C$_{3}$H$_{3}$BrN$_{2}$O$_{3}$ [P2$_{1}$/m] by DFT-LDA → directional harmonic mean hole mass ⟨1/m$_{h}$*⟩⁻¹ 2.339 m_e
Ga3 La2 Ni4 Zn1 [P-4m2] by DFT (PBEsol) → density of states within about 0.2 eV of the Fermi energy 0.790 states/eV per atom
Ge5 O16 Si3 [P1] by r2SCAN meta-GGA → CBM effective mass 0.45 m_e
orthorhombic barium metasilicate, +2.4% biaxial strain in (001), no Poisson relaxation by DFT (PBEsol) → median optical transition energy E$_{med}$ 10.52 eV, E(ε) − E(0) 7.567 meV per atom, mean in-plane stress σ$_{∥}$ (positive = tensile) 3.274 GPa
Cr2 Ga2 S5 [P6$_{3}$/mmc] by r2SCAN+rVV10 → net magnetization 0.88 μB per atom
VMoS3Se [P3m1] by DFT-LDA → density of states within about 0.4 eV of the Fermi energy 0.383 states/eV per atom, spin polarization near the Fermi level -11.39 %, largest local magnetic moment (spin contribution) 0.583 μ_B
Ca2 N3 P1 [Cmce] by DD-PBE0 → theoretical E$_{g}$ 4.13 eV
CuSi [P63/mmc] by r2SCAN meta-GGA (remark: doubtful) → density of states within about 0.2 eV of the Fermi energy 0.361 states/eV per atom